With r2SCAN+D3(BJ)-ATM, we obtain for LuBaO₆Br in #149 (pressure: 6 GPa) a cell volume per atom of 14.5 A^3/atom.